{"formula": "Si(001)-(2×1):H with non-rebonded SB steps", "case": "reaction SiHCl(g) + H* → SiH2Cl* (insertion in a surface bond) at a surface Si atom at a step's edge, 4.73 nm² surface cell", "xc": "ωB97M-V//r2SCAN+rVV10 with a CCSD(T) cluster correction", "remark": "not checked against measurements", "E_ads of the unreacted molecule (negative = bound) [eV]": -0.60, "reaction energy from separated reactants to product [eV]": -2.25}
{"formula": "α-cristobalite SiO2(101) with 4.9 single silanols per nm²", "case": "etch step (*CH2)SiF2(CH3) + HCl(g) → *CH3 + SiClF2(CH3)(g) (HCl breaking the last Si-C back bond), 1.63 nm² cell", "xc": "HSE06-D3(BJ)//r2SCAN+rVV10 with a CCSD(T) cluster correction", "remark": "not checked against measurements", "adsorption energy ΔE_ads of the unreacted species (more negative = more strongly bound) [eV]": -0.45, "reaction energy ΔEr (free reactants → free products) [eV]": -0.54, "ΔE_rxn from isolated reactants to adsorbed products (before desorption) [eV]": -1.00, "desorption energy E_des of the volatile product [eV]": 0.46}